First-principles data

With LAK with a full core hole on r2SCAN geometries, we obtain for an O atom (neighbours Ga at 1.90 Å (which has 5 O), Ga at 1.90 Å (5 O), Ga at 1.95 Å (6 O)) in amorphous Ga2O3 (no defects, quench #8, broadening = 1 eV, energy calibrated to expt. ZnO peak) (remark: such values missed their lab check; a learned potential made the glass) an onset of the O K-edge absorption (where the cross-section reaches 0.25 Mb) of 532.31 eV, a centroid of the O K-edge absorption (over 528 to 548 eV) of 539.23 eV, a peak energy of the O K-edge absorption (1st of 2 peaks) of 533.9 eV and a peak energy of the O K-edge absorption (2nd of 2 peaks) of 540.8 eV.

Calculations on an O atom (neighbours Ga at 1.83 Å (which has 4 O), Ga at 1.92 Å (5 O), Ga at 1.98 Å (5 O)) in In-Ga-Zn oxide (amorphous, 1:4:1 metal atomic ratio) (no defects, quench #1, broadening = 1 eV, energy calibrated to expt. ZnO peak) with r2SCAN with a full core hole (remark: such values missed their lab check; a learned potential made the glass) yield an onset of the O K-edge absorption (where the cross-section reaches 0.25 Mb) of 532.46 eV, a centroid of the O K-edge absorption (over 528 to 548 eV) of 539.07 eV, a peak energy of the O K-edge absorption (1st of 4 peaks) of 535.1 eV, a peak energy of the O K-edge absorption (2nd of 4 peaks) of 538.4 eV, a peak energy of the O K-edge absorption (3rd of 4 peaks) of 542.0 eV and a peak energy of the O K-edge absorption (4th of 4 peaks) of 545.9 eV.

With LAK with a full core hole on r2SCAN geometries, we obtain for an O atom (neighbours Ga at 1.86 Å (which has 4 O), Ga at 1.91 Å (4 O), Ga at 2.06 Å (5 O); 1.6 Å from the defect) at an O vacancy (charge +2; the missing O was bonded to 2 Ga and 1 Zn; nearest metals Ga at 2.0 Å, Ga at 2.1 Å, Zn at 2.5 Å, Ga at 3.6 Å and Zn at 3.7 Å) in gallium zinc oxide (amorphous, 5 Ga per 1 Zn) (convolved with a 1 eV broadening function, energies calibrated on the observed peak of ZnO) (remark: such values missed their lab check; a learned potential made the glass) an onset of the O K-edge absorption (where the cross-section reaches 0.25 Mb) of 532.48 eV, a centroid of the O K-edge absorption (over 528 to 548 eV) of 538.50 eV, a peak energy of the O K-edge absorption (1st of 3 peaks) of 533.6 eV, a peak energy of the O K-edge absorption (2nd of 3 peaks) of 540.8 eV and a peak energy of the O K-edge absorption (3rd of 3 peaks) of 545.5 eV.

Calculations on an O atom (of a hydroxyl; neighbours In at 2.24 Å (which has 6 O), In at 2.28 Å (6 O), In at 2.34 Å (6 O); H at 0.996 Å; 1.0 Å from the defect) at interstitial H (charge +1; as a hydroxyl; nearest metals Zn at 2.4 Å, In at 2.5 Å, In at 2.6 Å, In at 2.7 Å and In at 3.0 Å) in In-Ga-Zn oxide (amorphous, 5:1:6 metal atomic ratio) (convolved with a 1 eV broadening function, energies calibrated on the observed peak of ZnO) with LAK with a full core hole on r2SCAN geometries (remark: such values missed their lab check; a learned potential made the glass; the structure isn't a minimum in HSE06) yield an onset of the O K-edge absorption (where the cross-section reaches 0.25 Mb) of 533.43 eV, a centroid of the O K-edge absorption (over 528 to 548 eV) of 539.30 eV, a peak energy of the O K-edge absorption (1st of 2 peaks) of 535.2 eV and a peak energy of the O K-edge absorption (2nd of 2 peaks) of 539.1 eV.

Calculations on an O atom (neighbours In at 2.04 Å (which has 5 O), In at 2.12 Å (5 O), In at 2.27 Å (6 O), Zn at 2.35 Å (5 O); 2.58 Å from the defect) at an O vacancy (charge +2; the missing O was bonded to 3 In and 1 Zn; nearest metals Zn at 2.1 Å, In at 2.4 Å, In at 2.5 Å, In at 2.6 Å and In at 3.1 Å) in amorphous In-Zn oxide (In:Zn = 5:1) (1 eV broadening, energy scale calibrated to ZnO's measured peak) with r2SCAN with a full core hole (remark: such values missed their lab check; a learned potential made the glass) yield an onset of the O K-edge absorption (where the cross-section reaches 0.25 Mb) of 531.11 eV, a centroid of the O K-edge absorption (over 528 to 548 eV) of 538.07 eV, a peak energy of the O K-edge absorption (1st of 3 peaks) of 533.5 eV, a peak energy of the O K-edge absorption (2nd of 3 peaks) of 537.6 eV and a peak energy of the O K-edge absorption (3rd of 3 peaks) of 541.2 eV.

With r2SCAN with half a core hole, we obtain for an O atom (neighbours In at 2.08 Å (which has 5 O), In at 2.17 Å (6 O), In at 2.20 Å (6 O), In at 2.58 Å (6 O)) in amorphous In2O3 (no defects, quench #5, broadening = 1 eV, energy calibrated to expt. ZnO peak) (remark: such values missed their lab check; a learned potential made the glass) an onset of the O K-edge absorption (where the cross-section reaches 0.25 Mb) of 531.29 eV, a centroid of the O K-edge absorption (over 528 to 548 eV) of 537.90 eV, a peak energy of the O K-edge absorption (1st of 2 peaks) of 533.7 eV and a peak energy of the O K-edge absorption (2nd of 2 peaks) of 537.7 eV.

Calculations on an O atom (neighbours Ga at 1.89 Å (which has 4 O), Zn at 2.03 Å (4 O), In at 2.23 Å (5 O), In at 2.39 Å (6 O)) in In-Ga-Zn oxide (amorphous, 3:1:1 metal atomic ratio) (no defects, quench #5, broadening = 1 eV, energy calibrated to expt. ZnO peak) with LAK with a full core hole on r2SCAN geometries (remark: such values missed their lab check; a learned potential made the glass) yield an onset of the O K-edge absorption (where the cross-section reaches 0.25 Mb) of 531.63 eV, a centroid of the O K-edge absorption (over 528 to 548 eV) of 538.37 eV, a peak energy of the O K-edge absorption (1st of 4 peaks) of 532.8 eV, a peak energy of the O K-edge absorption (2nd of 4 peaks) of 534.0 eV, a peak energy of the O K-edge absorption (3rd of 4 peaks) of 537.9 eV and a peak energy of the O K-edge absorption (4th of 4 peaks) of 541.6 eV.

With r2SCAN with half a core hole, we obtain for the O atom (of those within 4 Å) whose 1s level changes most at an O vacancy (charge 0) in amorphous In-Ga-Zn oxide (In:Ga:Zn = 2:1:1) (remark: such values missed their lab check; a learned potential made the glass; some sites may ionize in a larger cell; some sites include a lasting rearrangement of the glass) an onset of the O K-edge absorption (where the cross-section reaches 0.25 Mb, with 1 eV broadening, calibrated to ZnO's measured peak, mean over 33 sites) of 531.23 eV, an onset of the O K-edge absorption (where the cross-section reaches 0.25 Mb, with 1 eV broadening, calibrated to ZnO's measured peak, lowest of 33 sites) of 530.36 eV, an onset of the O K-edge absorption (where the cross-section reaches 0.25 Mb, with 1 eV broadening, calibrated to ZnO's measured peak, highest of 33 sites) of 532.05 eV, a scatter (1σ) of the onset of the O K-edge absorption (over 33 sites) of 0.42 eV, an onset of the O K-edge absorption (where the cross-section reaches 0.25 Mb, with 1 eV broadening, calibrated to ZnO's measured peak, mean over the 4 sites where it's bonded to 2 In and 1 Ga) of 531.55 eV and an onset of the O K-edge absorption (where the cross-section reaches 0.25 Mb, with 1 eV broadening, calibrated to ZnO's measured peak, mean over the 6 sites where it's bonded to 2 In, 1 Ga and 1 Zn) of 531.55 eV.

With LAK with a full core hole on r2SCAN geometries, we obtain for an O atom (neighbours Ga at 1.84 Å (which has 4 O), Ga at 1.85 Å (5 O), Zn at 2.09 Å (4 O)) in gallium zinc oxide (amorphous, 2 Ga per 1 Zn) (no defects, quench #4, broadening = 1 eV, energy calibrated to expt. ZnO peak) (remark: such values missed their lab check; a learned potential made the glass) an onset of the O K-edge absorption (where the cross-section reaches 0.25 Mb) of 532.42 eV, a centroid of the O K-edge absorption (over 528 to 548 eV) of 538.70 eV, a peak energy of the O K-edge absorption (1st of 3 peaks) of 534.8 eV, a peak energy of the O K-edge absorption (2nd of 3 peaks) of 539.4 eV and a peak energy of the O K-edge absorption (3rd of 3 peaks) of 545.4 eV.

With r2SCAN with a full core hole, we obtain for an O atom (of a hydroxyl; neighbours Zn at 1.97 Å (which has 4 O), Zn at 2.06 Å (4 O), Ga at 2.10 Å (5 O); H at 0.984 Å; 0.98 Å from the defect) at interstitial H (charge +1; as a hydroxyl; nearest metals Zn at 2.3 Å, Zn at 2.5 Å, Ga at 2.7 Å, Ga at 3.0 Å and In at 3.0 Å) in InGaZnO4 (amorphous, quench rate = 270 K/ps) (convolved with a 1 eV broadening function, energies calibrated on the observed peak of ZnO) (remark: such values missed their lab check; a learned potential made the glass) an onset of the O K-edge absorption (where the cross-section reaches 0.25 Mb) of 533.88 eV, a centroid of the O K-edge absorption (over 528 to 548 eV) of 539.55 eV, a peak energy of the O K-edge absorption (1st of 2 peaks) of 536.6 eV and a peak energy of the O K-edge absorption (2nd of 2 peaks) of 539.1 eV.

Calculations on an O atom (neighbours Ga at 1.87 Å (which has 4 O), Ga at 1.88 Å (4 O), Ga at 1.97 Å (4 O); 1.99 Å from the defect) at an O vacancy (charge +2; the missing O was bonded to 1 In and 2 Ga; nearest metals Ga at 2.1 Å, Ga at 2.3 Å, In at 2.4 Å, Ga at 3.1 Å and Ga at 3.2 Å) in amorphous In-Ga oxide (In:Ga = 1:5) (1 eV broadening, energy scale calibrated to ZnO's measured peak) with r2SCAN with a full core hole (remark: such values missed their lab check; a learned potential made the glass; includes a lasting rearrangement of the glass) yield an onset of the O K-edge absorption (where the cross-section reaches 0.25 Mb) of 532.94 eV, a centroid of the O K-edge absorption (over 528 to 548 eV) of 539.00 eV, a peak energy of the O K-edge absorption (1st of 2 peaks) of 534.7 eV and a peak energy of the O K-edge absorption (2nd of 2 peaks) of 539.6 eV.

With r2SCAN with a full core hole, we obtain for an O atom (neighbours Zn at 1.90 Å (which has 4 O), Zn at 2.02 Å (4 O), In at 2.11 Å (6 O), In at 2.20 Å (6 O)) in In-Ga-Zn oxide (amorphous, 1:1:2 metal atomic ratio) (no defects, quench #7, broadening = 1 eV, energy calibrated to expt. ZnO peak) (remark: such values missed their lab check; a learned potential made the glass) an onset of the O K-edge absorption (where the cross-section reaches 0.25 Mb) of 532.14 eV, a centroid of the O K-edge absorption (over 528 to 548 eV) of 538.52 eV, a peak energy of the O K-edge absorption (1st of 2 peaks) of 533.7 eV and a peak energy of the O K-edge absorption (2nd of 2 peaks) of 538.2 eV.

Calculations on an O atom (neighbours Ga at 1.88 Å (which has 4 O), Zn at 1.94 Å (4 O), Zn at 1.95 Å (4 O), Ga at 2.32 Å (5 O)) in gallium zinc oxide (amorphous, 1 Ga per 1 Zn) (no defects, quench #5, broadening = 1 eV, energy calibrated to expt. ZnO peak) with r2SCAN with half a core hole (remark: such values missed their lab check; a learned potential made the glass) yield an onset of the O K-edge absorption (where the cross-section reaches 0.25 Mb) of 532.44 eV, a centroid of the O K-edge absorption (over 528 to 548 eV) of 539.16 eV, a peak energy of the O K-edge absorption (1st of 3 peaks) of 534.5 eV, a peak energy of the O K-edge absorption (2nd of 3 peaks) of 540.5 eV and a peak energy of the O K-edge absorption (3rd of 3 peaks) of 543.1 eV.

With r2SCAN with half a core hole, we obtain for a hydroxyl's O at interstitial H (charge +1) in indium gallium oxide (amorphous, 1 In per 1 Ga) (remark: such values missed their lab check; a learned potential made the glass; some sites include a lasting rearrangement of the glass) an onset of the O K-edge absorption (where the cross-section reaches 0.25 Mb, with 1 eV broadening, calibrated to ZnO's measured peak, mean over the 5 sites where it's bonded to 3 In) of 533.27 eV, an onset of the O K-edge absorption (where the cross-section reaches 0.25 Mb, with 1 eV broadening, calibrated to ZnO's measured peak, mean over the 9 sites where it's bonded to 1 In and 1 Ga) of 533.20 eV, a centroid of the O K-edge absorption (over 528 to 548 eV, with 1 eV broadening, calibrated to ZnO's measured peak, mean over 32 sites) of 540.21 eV, a centroid of the O K-edge absorption (over 528 to 548 eV, with 1 eV broadening, calibrated to ZnO's measured peak, lowest of 32 sites) of 539.33 eV, a centroid of the O K-edge absorption (over 528 to 548 eV, with 1 eV broadening, calibrated to ZnO's measured peak, highest of 32 sites) of 540.73 eV and a scatter (1σ) of the centroid of the O K-edge absorption (over 32 sites) of 0.32 eV.

With LAK with a full core hole on r2SCAN geometries, we obtain for the O atom (of those within 4 Å) whose 1s level changes most at an O vacancy (charge +2) in In-Ga-Zn oxide (amorphous, 1:3:6 metal atomic ratio) (remark: such values missed their lab check; a learned potential made the glass; some sites aren't minima in HSE06; most sites include a lasting rearrangement of the glass) an onset of the O K-edge absorption (where the cross-section reaches 0.25 Mb, with 1 eV broadening, calibrated to ZnO's measured peak, mean over 37 sites) of 531.98 eV, an onset of the O K-edge absorption (where the cross-section reaches 0.25 Mb, with 1 eV broadening, calibrated to ZnO's measured peak, lowest of 37 sites) of 530.78 eV, an onset of the O K-edge absorption (where the cross-section reaches 0.25 Mb, with 1 eV broadening, calibrated to ZnO's measured peak, highest of 37 sites) of 532.73 eV, a scatter (1σ) of the onset of the O K-edge absorption (over 37 sites) of 0.45 eV, an onset of the O K-edge absorption (where the cross-section reaches 0.25 Mb, with 1 eV broadening, calibrated to ZnO's measured peak, mean over the 4 sites where it's bonded to 2 Ga and 1 Zn) of 532.21 eV and an onset of the O K-edge absorption (where the cross-section reaches 0.25 Mb, with 1 eV broadening, calibrated to ZnO's measured peak, mean over the 3 sites where it's bonded to 2 Ga and 2 Zn) of 532.36 eV.

Calculations on an O atom (of a hydroxyl; neighbours Ga at 1.88 Å (which has 4 O), Zn at 1.98 Å (4 O); H at 1.037 Å; 1.04 Å from the defect) at interstitial H (charge +1; as a hydroxyl; nearest metals Ga at 2.3 Å, Zn at 2.4 Å, Ga at 2.4 Å, Ga at 2.6 Å and Zn at 2.7 Å) in gallium zinc oxide (amorphous, 1 Ga per 2 Zn) (convolved with a 1 eV broadening function, energies calibrated on the observed peak of ZnO) with r2SCAN with a full core hole (remark: such values missed their lab check; a learned potential made the glass) yield an onset of the O K-edge absorption (where the cross-section reaches 0.25 Mb) of 533.64 eV, a centroid of the O K-edge absorption (over 528 to 548 eV) of 539.65 eV, a peak energy of the O K-edge absorption (1st of 3 peaks) of 535.9 eV, a peak energy of the O K-edge absorption (2nd of 3 peaks) of 539.8 eV and a peak energy of the O K-edge absorption (3rd of 3 peaks) of 545.4 eV.

With r2SCAN with a full core hole, we obtain for an O atom (of a hydroxyl; neighbours Zn at 1.99 Å (which has 4 O), Zn at 2.09 Å (4 O), Zn at 2.10 Å (4 O); H at 0.968 Å; 0.97 Å from the defect) at interstitial H (charge +1; as a hydroxyl; nearest metals Zn at 2.4 Å, Zn at 2.6 Å, Zn at 2.6 Å, Zn at 3.0 Å and Ga at 3.0 Å) in gallium zinc oxide (amorphous, 1 Ga per 5 Zn) (convolved with a 1 eV broadening function, energies calibrated on the observed peak of ZnO) (remark: such values missed their lab check; a learned potential made the glass) an onset of the O K-edge absorption (where the cross-section reaches 0.25 Mb) of 533.22 eV, a centroid of the O K-edge absorption (over 528 to 548 eV) of 539.13 eV and a peak energy of the O K-edge absorption (the only peak) of 535.7 eV.

Calculations on an O atom (neighbours Ga at 1.84 Å (which has 4 O), Ga at 1.92 Å (5 O), In at 2.08 Å (6 O)) in In-Ga-Zn oxide (amorphous, 3:2:1 metal atomic ratio) (no defects, quench #3, broadening = 1 eV, energy calibrated to expt. ZnO peak) with r2SCAN with a full core hole (remark: such values missed their lab check; a learned potential made the glass) yield an onset of the O K-edge absorption (where the cross-section reaches 0.25 Mb) of 532.17 eV, a centroid of the O K-edge absorption (over 528 to 548 eV) of 538.86 eV, a peak energy of the O K-edge absorption (1st of 4 peaks) of 534.0 eV, a peak energy of the O K-edge absorption (2nd of 4 peaks) of 536.2 eV, a peak energy of the O K-edge absorption (3rd of 4 peaks) of 538.4 eV and a peak energy of the O K-edge absorption (4th of 4 peaks) of 541.7 eV.

With LAK with a full core hole on r2SCAN geometries, we obtain for an O atom (neighbours Zn at 1.91 Å (which has 4 O), Zn at 1.95 Å (5 O), In at 2.05 Å (5 O)) in In-Ga-Zn oxide (amorphous, 2:2:1 metal atomic ratio) (defect-free, quenched sample 5, rearranged to a lower-energy structure, broadened by 1 eV, energy axis aligned to the experimental ZnO peak) (remark: such values missed their lab check; a learned potential made the glass) an onset of the O K-edge absorption (where the cross-section reaches 0.25 Mb) of 530.84 eV, a centroid of the O K-edge absorption (over 528 to 548 eV) of 538.35 eV, a peak energy of the O K-edge absorption (1st of 4 peaks) of 534.5 eV, a peak energy of the O K-edge absorption (2nd of 4 peaks) of 536.4 eV, a peak energy of the O K-edge absorption (3rd of 4 peaks) of 541.2 eV and a peak energy of the O K-edge absorption (4th of 4 peaks) of 547.0 eV.

Calculations on an O atom (of a hydroxyl; neighbours Ga at 1.94 Å (which has 4 O), In at 2.29 Å (5 O), In at 2.35 Å (6 O); H at 0.978 Å; 0.98 Å from the defect) at interstitial H (charge +1; as a hydroxyl; nearest metals Ga at 2.4 Å, In at 2.6 Å, In at 2.7 Å, In at 3.4 Å and In at 3.6 Å) in indium gallium oxide (amorphous, 3 In per 1 Ga) (convolved with a 1 eV broadening function, energies calibrated on the observed peak of ZnO) with LAK with a full core hole on r2SCAN geometries (remark: such values missed their lab check; a learned potential made the glass) yield an onset of the O K-edge absorption (where the cross-section reaches 0.25 Mb) of 534.20 eV, a centroid of the O K-edge absorption (over 528 to 548 eV) of 539.20 eV, a peak energy of the O K-edge absorption (1st of 3 peaks) of 536.2 eV, a peak energy of the O K-edge absorption (2nd of 3 peaks) of 540.6 eV and a peak energy of the O K-edge absorption (3rd of 3 peaks) of 543.6 eV.

With r2SCAN with half a core hole, we obtain for an O atom (of a hydroxyl; neighbours Ga at 1.90 Å (which has 5 O), In at 2.09 Å (6 O); H at 0.983 Å; 0.98 Å from the defect) at interstitial H (charge +1; as a hydroxyl; nearest metals Ga at 2.5 Å, Ga at 2.6 Å, Ga at 2.6 Å, Zn at 2.7 Å and In at 2.8 Å) in In-Ga-Zn oxide (amorphous, 2:3:1 metal atomic ratio) (convolved with a 1 eV broadening function, energies calibrated on the observed peak of ZnO) (remark: such values missed their lab check; a learned potential made the glass) an onset of the O K-edge absorption (where the cross-section reaches 0.25 Mb) of 533.75 eV, a centroid of the O K-edge absorption (over 528 to 548 eV) of 540.62 eV, a peak energy of the O K-edge absorption (1st of 2 peaks) of 535.1 eV and a peak energy of the O K-edge absorption (2nd of 2 peaks) of 540.7 eV.

Calculations on an O atom (neighbours Zn at 2.11 Å (which has 4 O), In at 2.14 Å (6 O), In at 2.23 Å (5 O), In at 2.26 Å (5 O)) in amorphous In-Zn oxide (In:Zn = 1:1) (defect-free, quenched sample 7, 1 eV broadening, energy scale calibrated to ZnO's measured peak) with r2SCAN with a full core hole (remark: such values missed their lab check; a learned potential made the glass) yield an onset of the O K-edge absorption (where the cross-section reaches 0.25 Mb) of 531.41 eV, a centroid of the O K-edge absorption (over 528 to 548 eV) of 538.28 eV, a peak energy of the O K-edge absorption (1st of 3 peaks) of 532.8 eV, a peak energy of the O K-edge absorption (2nd of 3 peaks) of 537.8 eV and a peak energy of the O K-edge absorption (3rd of 3 peaks) of 546.5 eV.

With r2SCAN with a full core hole, we obtain for an O atom (neighbours Zn at 1.96 Å (which has 4 O), Zn at 1.98 Å (4 O), Zn at 2.06 Å (5 O), In at 2.23 Å (6 O)) in indium zinc oxide (amorphous, 1 In per 5 Zn) (no defects, quench #3, broadening = 1 eV, energy calibrated to expt. ZnO peak) (remark: such values missed their lab check; a learned potential made the glass) an onset of the O K-edge absorption (where the cross-section reaches 0.25 Mb) of 531.86 eV, a centroid of the O K-edge absorption (over 528 to 548 eV) of 538.29 eV, a peak energy of the O K-edge absorption (1st of 2 peaks) of 534.3 eV and a peak energy of the O K-edge absorption (2nd of 2 peaks) of 536.6 eV.

With LAK with a full core hole on r2SCAN geometries, we obtain for an O atom (neighbours In at 2.06 Å (which has 5 O), In at 2.09 Å (6 O), In at 2.09 Å (6 O); 2.95 Å from the defect) at an O vacancy (charge 0; the missing O was bonded to 4 In; nearest metals In at 1.7 Å, In at 2.0 Å, In at 2.5 Å, In at 2.9 Å and Zn at 3.7 Å) in In-Ga-Zn oxide (amorphous, 10:1:1 metal atomic ratio) (convolved with a 1 eV broadening function, energies calibrated on the observed peak of ZnO) (remark: such values missed their lab check; a learned potential made the glass) an onset of the O K-edge absorption (where the cross-section reaches 0.25 Mb) of 531.34 eV, a centroid of the O K-edge absorption (over 528 to 548 eV) of 538.01 eV, a peak energy of the O K-edge absorption (1st of 3 peaks) of 534.0 eV, a peak energy of the O K-edge absorption (2nd of 3 peaks) of 537.0 eV and a peak energy of the O K-edge absorption (3rd of 3 peaks) of 542.3 eV.

With LAK with a full core hole on r2SCAN geometries, we obtain for an O atom (neighbours Ga at 1.98 Å (which has 4 O), Zn at 2.11 Å (4 O), In at 2.12 Å (5 O), Ga at 2.22 Å (5 O); 2.39 Å from the defect) at an O vacancy (charge 0; the missing O was bonded to 3 In and 1 Ga; nearest metals In at 1.5 Å, Ga at 1.8 Å, In at 2.3 Å, In at 2.4 Å and Zn at 3.0 Å) in amorphous In-Ga-Zn oxide (In:Ga:Zn = 3:1:2) (1 eV broadening, energy scale calibrated to ZnO's measured peak) (remark: such values missed their lab check; a learned potential made the glass; it may ionize in a larger cell) an onset of the O K-edge absorption (where the cross-section reaches 0.25 Mb) of 531.13 eV, a centroid of the O K-edge absorption (over 528 to 548 eV) of 538.44 eV, a peak energy of the O K-edge absorption (1st of 3 peaks) of 535.1 eV, a peak energy of the O K-edge absorption (2nd of 3 peaks) of 537.7 eV and a peak energy of the O K-edge absorption (3rd of 3 peaks) of 545.7 eV.

With r2SCAN with half a core hole, we obtain for an O atom (neighbours Zn at 1.99 Å (which has 4 O), In at 2.21 Å (5 O), In at 2.26 Å (6 O), In at 2.35 Å (6 O)) in In-Ga-Zn oxide (amorphous, 5:1:3 metal atomic ratio) (no defects, quench #6, broadening = 1 eV, energy calibrated to expt. ZnO peak) (remark: such values missed their lab check; a learned potential made the glass) an onset of the O K-edge absorption (where the cross-section reaches 0.25 Mb) of 531.16 eV, a centroid of the O K-edge absorption (over 528 to 548 eV) of 537.97 eV, a peak energy of the O K-edge absorption (1st of 3 peaks) of 533.0 eV, a peak energy of the O K-edge absorption (2nd of 3 peaks) of 536.5 eV and a peak energy of the O K-edge absorption (3rd of 3 peaks) of 543.5 eV.